Computed values

| formula | space group | method | remark | formation energy from the elements [eV per atom] |
|---|---|---|---|---|
| GaAlB2P4 | Pm, No. 6 | PET-OMat-S (machine-learned potential) | - | -0.19 |
| La2PtSe | R-3m | DFT-PBEsol | - | -1.48 |
| TiTaS3Se | P3m1, No. 156 | rVV10 | - | -1.20 |
| GaAsO3 | R3m | rSCAN | doubtful: it includes the strain energy of another functional's geometry | -1.58 |
| Rb2K2HgP2 | R-3m | DFT (LDA) | doubtful: it includes the strain energy of another functional's geometry | -0.38 |
| BeCu2GeSe4 | I-4, No. 82 | PET-OMat-S (machine-learned potential) | - | -0.38 |
| Sr2AgAuPSb | Cm, No. 8 | PET-OMAD-S (machine-learned potential) | - | -0.80 |
| AuSn2Sb | R-3m, No. 166 | DFT-HSE06 | doubtful: it includes the strain energy of another functional's geometry | 0.00 |
| yavapaiite-type SrGeP2O8 | C2/m, No. 12 | r2SCAN+D3(BJ) | - | -2.59 |
| PbCl2F | I4/mmm | MS2 | doubtful: it includes the strain energy of another functional's geometry | -1.23 |
| Ta2WVP4 | P-6m2, No. 187 | SevenNet-l3i5 (machine-learned potential) | - | -0.81 |
| Cu2HfSe3 | P21/m, No. 11 | PET-OMat-S (machine-learned potential) | - | -0.71 |